Computed values

HSEsol run on PdAuCuSn2, thin film exposing the (11-20) face, about 9 Å thick, orientation given in the ordered crystal's axes, with antimony in place of the outermost tin finished: theoretical band-gap energy = 0.0 eV
DFT-HSE06 run on RbTl2F7 in #65, (100) facet, 6.9 Å thick film finished: theoretical band-gap energy = 4.1 eV
r2SCAN+rVV10 run on Ag2CrBr6 in #148, nanosheet, N = 2 layers finished: theoretical band-gap energy = 0.0 eV
PBEsol+DMFT run on YCo2Ge2 in #139, (100) facet, 3.9 Å thick film finished: theoretical band-gap energy = 0.0 eV